Simulation summary

- Sr3Nb6Si4O26 (Pmn21): r²SCAN magnetization M 0.00 μB per atom
- Ba2H3Cl (P-3m1): rev-vdW-DF2 magnetization M 0.00 μB per atom
- BaHg2As2 (I4/mmm): r²SCAN magnetization M 0.00 μB per atom
- WSbAsO6 (Pc): r²SCAN magnetization M 0.00 μB per atom